Calculated properties

Compound, Symmetry, System, Theory, Remark, "Near-Fermi-level density of states (DOS, window half-width ≈ 0.4 eV) [states/eV per atom]", Spin polarization near the Fermi level [%], Total spin magnetic moment of the cell [Bohr magnetons], Highest spin magnetic moment among all atomic sites [Bohr magnetons]
tetragonal VCo6Ge, "P4/mmm, No. 123", "neutral vanadium monovacancy, 32-atom supercell", GGA-PBEsol, doubtful, 1.317, -47.32, 23.11, 1.475